{"formula": "gas-phase reaction In(OiPr)3 + NH3 → In(NH2)(OiPr)2 + iPrOH", "xc": "ωB97M(2)//PBE0-D3(BJ)", "remark": "not checked against measurements", "reaction enthalpy at 298 K [kJ/mol]": 28.5}
{"formula": "an adlayer of CHC on Cu(111)", "case": "0.9 nm² cell", "xc": "rev-vdW-DF2", "mean formation energy per adsorbate (13.3 per nm², against CH4(g) and H2(g)) [eV]": 4.99}
{"formula": "OH-terminated amorphous SiO2 (4.1 OH nm⁻²)", "case": "C atom (in C3H9HfNO; bonded to 2 H, N and C) of the adsorbed product of the step (O)2Hf(NEtMe)2* + H2O → (O)2Hf(NEtMe)(OH)* + HNEtMe (earlier: Hf(NEtMe)4 binds at O-H and loses NEtMe as HNEtMe, then the grafted group loses NEtMe as HNEtMe to another O-H), adsorbate coverage of 0.69 per nm²", "xc": "r²SCAN ΔSCF on r²SCAN+rVV10 geometries", "remark": "its lab check passed, but had no case like this; one small patch, and a learned potential made the glass; the surface is metastable, as it has a lower form; the product may have lower forms", "core-level C 1s binding energy (from the vacuum level of the adsorbate-free surface, calibrated to one measured line) [eV]": 290.90}
{"formula": "ruthenium (Ru)", "sg": "P63/mmc", "case": "W impurity", "xc": "RPBE on r²SCAN geometries", "remark": "the same calculation in r2SCAN missed its lab check on differences between solutes", "equilibrium activation energy of diffusion by vacancies, from its most stable site [eV]": 4.78}
{"formula": "rhodium (Rh)", "sg": "Fm-3m", "case": "substitutional Pd solute on the Rh site at a coherent (111) twin boundary", "xc": "PBEsol on r²SCAN geometries", "remark": "not checked against measurements", "segregation energy (on the site nearest the fault plane, negative if bound) [eV]": -0.016}
{"formula": "bare AlN(10-10)", "case": "surface Al atom (bonded to 3 N, and to O of the adsorbate; level with the adsorbate-free surface's top heavy atom) beside intact adsorbed HCOOH, coverage 1.08 per nm²", "xc": "PBEsol ΔSCF on r²SCAN+rVV10 geometries", "remark": "its lab check passed, but had no case like this; its calibration, in a metal, may not carry over; at best metastable, as a reacted form is lower", "core-level Al 2p3/2 binding energy (from the vacuum level of the adsorbate-free surface, calibrated to one measured line) [eV]": 77.99}
{"formula": "the reaction CHCHCH* → C2H2* + CH* on Al/Ir-terminated IrAl(110)", "xc": "harmonic transition-state theory on r²SCAN+rVV10//rev-vdW-DF2", "remark": "the same calculation in rev-vdW-DF2 missed its lab check on barriers; a much lower path may exist", "log10 of the forward rate constant in s⁻¹ (200 °C)": -0.5, "log10 of the forward rate constant in s⁻¹ (300 °C)": 1.8, "log10 of the forward rate constant in s⁻¹ (400 °C)": 3.4, "log10 of the backward rate constant in s⁻¹ (300 °C, per site at unit coverages)": 1.2}
{"formula": "isolated Ru⁰–Cd⁰ atom pair", "case": "lowest-energy state found, ratio of the interatomic potential to the unscreened nuclear repulsion", "xc": "scalar-relativistic r²SCAN", "remark": "not checked against measurements", "screening function (0.8 Å apart)": 0.0153, "screening function (0.9 Å apart)": 0.0104, "screening function (1 Å apart)": 0.00733, "screening function (1.1 Å apart)": 0.00525, "screening function (1.2 Å apart)": 0.00377, "screening function (1.3 Å apart)": 0.00269}
{"formula": "a-In-Ga-Zn-O (In:Ga:Zn = 5:1:6) containing an H_i defect", "case": "sample average", "xc": "DD-PBE0", "remark": "a learned potential made the glass; not checked against measurements", "transition level below conduction band (+1/-1, between each charge's most stable site, counting only the hydride at -1) [eV]": -0.67}
{"formula": "lone ruthenium adatom on suspended monolayer 1H-MoS2 with one Mo and three of its coordinating S atoms missing, cut from the upper surface", "xc": "HSE06+rVV10 on r²SCAN+rVV10 geometries", "remark": "the same calculation in r2SCAN+rVV10 missed its lab check", "binding energy (at its deepest site, against the free atom, positive if bound) [eV]": 6.81, "energy relative to the free atom (at the transition state for passing through) [eV]": -6.05, "energy relative to an adatom on the pristine sheet (at its deepest site) [eV]": -4.32, "energy relative to an adatom on the pristine sheet (at the transition state for passing through) [eV]": -3.56}
{"formula": "[VF3(OH)(H2O)2](aq)", "case": "distorted O_h, 2S+1 = 2", "xc": "B3LYP-D4/C-PCM with no outer waters", "O-H bond length of the most positive H [Å]": 0.972, "zero-point energy [kJ/mol]": 181.6, "coordination number of V": 6}
{"formula": "gas-phase reaction SiCl3(OiPr) → SiCl2(OiPr) + Cl", "xc": "PBE0-D3(BJ)", "Si-Cl distance to the leaving ligand in the reactant [Å]": 2.036, "total Wiberg-Mayer bond order to the leaving ligand": 0.88, "relaxed force constant of the bond that breaks [N/m]": 288, "Bader charge on the leaving ligand in the reactant [e]": -0.76, "electronic dissociation energy to unrelaxed fragments [kJ/mol]": 467}
{"formula": "clean (111) surface of iridium", "case": "C atom (bonded to H and 2 O) of intact adsorbed HCOOH, adsorbate coverage of 0.98 per nm²", "xc": "r²SCAN ΔSCF on r²SCAN+rVV10 geometries", "core-level C 1s binding energy (from the Fermi level, calibrated to one measured line) [eV]": 287.54}
{"formula": "gas-phase reaction SiMe3(OEt) + NH3 → SiMe3(NH2) + EtOH", "xc": "CCSD(T)//PBE0-D3(BJ)", "remark": "not checked against measurements; the barrier from the reactants' complex may be much higher", "activation enthalpy at 298 K (one step, from separated reactants) [kJ/mol]": 148.3}
{"formula": "HfO2", "sg": "Pca21", "case": "F on O's site next to interstitial H, in its lowest form at each charge", "xc": "HSE", "remark": "not checked against measurements", "transition level above the valence band top at a hydrostatic volume change of -1.5% (0/-2) [eV]": 5.396, "transition level above the valence band top at a hydrostatic volume change of +1.5% (0/-2) [eV]": 5.312, "transition level above the valence band top at +2% biaxial strain in the (001) plane (0/-2) [eV]": 5.324, "transition level above the valence band top at -1% strain under uniaxial stress along [100] (0/-2) [eV]": 5.337, "transition level above the valence band top at +1% strain under uniaxial stress along [100] (0/-2) [eV]": 5.362}
{"formula": "TiN(111) with a full monolayer of O at the next-layer N lattice sites and 1/3 ML H bonded to O", "case": "reaction O-H* + MoOCl4 → O-MoOCl3* + HCl, simulation cell cross-section 0.93 nm²", "xc": "r²SCAN+rVV10", "H-Cl distance at the transition state (a bond that the reaction forms) [Å]": 1.30, "Mo-O distance at the transition state (a bond that the reaction forms) [Å]": 2.37, "O-H distance at the transition state (a bond that the reaction breaks) [Å]": 2.03, "Mo-Cl distance at the transition state (a bond that the reaction breaks) [Å]": 3.26, "lower bound on the transition state's imaginary frequency [cm-1]": 31, "zero-point correction to the transition-state energy (relative to the separated reactants) [eV]": -0.11}
{"formula": "diffusion of the Mo self-interstitial along the (112)[1-10] symmetric tilt grain boundary in C11b MoSi2", "xc": "RPBE", "remark": "not checked against measurements", "migration barrier (along [1-10]) [eV]": 2.20}
{"formula": "Pca2_1 HfO2:(La,Al) with 3.12% La and 3.12% Al on the cation sublattice and 1.56% charge-compensating V_O on the O sublattice", "case": "σ = 0, single SQS configuration, Hf30LaAlO63", "xc": "r²SCAN+rVV10", "remark": "not checked against measurements", "Hill bulk modulus [GPa]": 202, "Hill shear modulus [GPa]": 111}
{"formula": "an isolated pair of neutral O and V atoms", "case": "lowest electronic state found, relative to the separate atoms", "xc": "scalar-relativistic r²SCAN", "remark": "not checked against measurements", "interaction energy (0.125 Å apart) [eV]": 9191.8, "interaction energy (0.15 Å apart) [eV]": 6714.7, "interaction energy (0.2 Å apart) [eV]": 3869.8, "interaction energy (0.25 Å apart) [eV]": 2400.4, "interaction energy (0.3 Å apart) [eV]": 1586.3, "interaction energy (0.35 Å apart) [eV]": 1106.4}
{"formula": "gaseous Zn(NHtBu)2", "case": "name: bis(tert-butylamido)zinc", "xc": "ωB97M-V//ωB97X-D3(BJ)", "remark": "not checked against measurements", "vertical ionization energy [eV]": 7.92, "adiabatic ionization energy [eV]": 7.62}
{"formula": "Si(100)-(2×1), with one H on each dimer atom", "case": "reaction Si-H* + MoCl5 → Si-Cl* + MoHCl4 at a full inhibitor layer of butylphosphonic acid (bound by BuPO3H2 + H* → PC4H10O3* + H2; 5.1 per nm²), 1.18 nm² cell, gas at 10 Pa", "xc": "transition-state theory on r²SCAN+rVV10", "remark": "not checked against measurements; a surface atom is drawn up, over an unknown barrier; from a constrained structure, not a true saddle; other bonds change too; with estimated vibrations", "log10 of the prefactor of the reaction from the adsorbed state in s⁻¹ (400 °C)": 12.4, "log10 of the rate constant of the reaction from the adsorbed state in s⁻¹ (400 °C)": -10.1}
{"formula": "hydroxylated m-ZrO2(-111) at a bridging OH coverage of 4.5 nm⁻²", "case": "N atom (bonded to H and 2 Si, and to Zr of the surface; donating an H bond to O) of intact adsorbed SiMe3(NHSiMe3), adsorbate coverage of 0.75 per nm²", "xc": "HSE06 ΔSCF on r²SCAN+rVV10 geometries", "remark": "not checked against measurements; a bond of the surface opens", "core-level N 1s binding-energy shift (relative to N bonded to H and 2 Si in gaseous SiMe3(NHSiMe3)) [eV]": -0.31}
{"formula": "amorphous mixed oxide of indium, gallium and zinc in the atomic proportions 1:3:6", "case": "In atom (bonded to 6 O; 3.50 Å from the defect) at interstitial H (charge -1; as H on metal; nearest metals Ga at 1.7 Å, Zn at 1.8 Å, Ga at 2.2 Å, Ga at 2.6 Å and In at 3.5 Å)", "xc": "LAK on r²SCAN geometries", "remark": "such values missed their lab check, which had only other elements; a learned potential made the glass; usually not the lowest form at this charge", "quadrupole coupling C_Q of ¹¹⁵In [MHz]": -298}
{"formula": "isolated Na⁰–Os⁰ atom pair", "case": "most stable electronic state found within the spin-unrestricted approach", "xc": "scalar-relativistic r²SCAN", "net number of unpaired spins (0.6 Å apart)": 3, "net number of unpaired spins (0.7 Å apart)": 3, "net number of unpaired spins (0.8 Å apart)": 3, "net number of unpaired spins (0.9 Å apart)": 3, "net number of unpaired spins (1 Å apart)": 1, "net number of unpaired spins (1.1 Å apart)": 1}